Computed values

HSE06 hybrid DFT run on CdCs2SiO4 [I-4, No. 82] finished: calculated least direct gap = 4.67 eV, calculated band gap with spin-orbit coupling = 4.55 eV, density = 5.21 g/cm³, energy above competing phases = 2 meV/atom
HSE06 hybrid DFT run on orthorhombic CaHfO3 [Pnma] finished: calculated least direct gap = 6.17 eV, calculated band gap with spin-orbit coupling = 6.11 eV
DD-RSH-CAM run on Mg9(CN2)7(OH)2F2 [P-3m1] finished: calculated band gap by DD-RSH-CAM = 3.16 eV
r²SCAN+rVV10 run on GaCs6Sb3 [P2_1/m, No. 11] finished: energy of formation = -0.63 eV/atom
r2SCAN meta-GGA run on LiScPt2 [Fm-3m] finished: net moment = 0.00 μB/atom
r2SCAN meta-GGA run on InCd2Mg6Se9 [P1, No. 1], temperature: 300, phases: crystal finished: volume of the crystal at 300 K, by ab initio dynamics = 27.58 Å³ per atom
r2SCAN meta-GGA run on Rb2LiTaO4 [C2221], (110) surface finished: surface energy = 0.21 J/m2
r2SCAN meta-GGA run on TaC [P6_3/mmc, No. 194] finished: energy of formation = -0.34 eV/atom; vs experiment: TaC (Fm-3m): formation enthalpy = -144.63 kJ/mol (298 K)